Within LAK on r2SCAN geometries, C-substituted SiGe (F-43m, 3.7% C occupancy on the Ge site, 8.7×10²⁰ cm⁻³) (non-SOC calculation, ordered alloy host at its undoped r2SCAN lattice constants, periodic neutral impurity array) (remark: not checked against measurements) is found to have a theoretical host Eg without dopants of 1.111 eV.
Within HSE06 on r2SCAN geometries, InGaZnO4 (R3m) with Hf on 11.1% of the In sites (1.4×10²¹ cm⁻³) (crystal with Ga and Zn in separate layers, periodic array of neutral dopants, at the undoped r2SCAN lattice, site symmetry m, no spin-orbit coupling) (remark: not checked against measurements) is found to have a theoretical host Eg without dopants of 2.995 eV.
bulk InP (F-43m) in which Bi substitutes for 6.25% of the P (N_Bi = 1.2×10²¹ cm⁻³) (periodically repeated neutral impurity, at the pure host's r2SCAN+rVV10 lattice constants, SOC not included) was studied in r2SCAN (remark: not checked against measurements), where its theoretical host Eg without dopants equals 1.076 eV and its theoretical doped-supercell band gap (filled to empty bands, sampled k-points) equals 0.911 eV.
bulk InAs (F-43m) in which C substitutes for 6.25% of the In (N_C = 1.1×10²¹ cm⁻³) (periodically repeated neutral impurity, at the pure host's r2SCAN+rVV10 lattice constants, SOC not included) was studied in TASK on r2SCAN geometries (remark: not checked against measurements), where its theoretical host Eg without dopants equals 0.674 eV.
In2O3 (Ia-3) with Ga on 6.25% of the In sites (1.9×10²¹ cm⁻³) (periodic array of neutral dopants, site beside 6 O, at the undoped r2SCAN lattice, site symmetry -3, no spin-orbit coupling) was studied in HSE06 on r2SCAN geometries (remark: not checked against measurements), where its theoretical host Eg without dopants equals 2.587 eV.
hexagonal ZnO (P63mc) with Ge substituting for 2.78% of the Zn atoms (1.2×10²¹ cm⁻³) (regularly spaced neutral dopants, constrained to the pristine r2SCAN cell, no SO coupling) was studied in LAK on r2SCAN geometries (remark: not checked against measurements), where its theoretical host Eg without dopants equals 1.465 eV.
3C-SiC:Te (F-43m, [Te] = 1.5×10²¹ cm⁻³, 3.12% of Si sites) (neutral impurities periodically arranged on sites of -43m symmetry, undoped crystal's r2SCAN cell dimensions, no spin-orbit interaction) was studied in HSE06 on r2SCAN geometries (remark: not checked against measurements), where its theoretical host Eg without dopants equals 2.223 eV.
Te-substituted InP (F-43m, 3.12% Te occupancy on the P site, 6.1×10²⁰ cm⁻³) (periodically repeated neutral impurity, at the pure host's r2SCAN+rVV10 lattice constants, SOC not included) was studied in LAK on r2SCAN geometries (remark: not checked against measurements), where its theoretical host Eg without dopants equals 1.599 eV.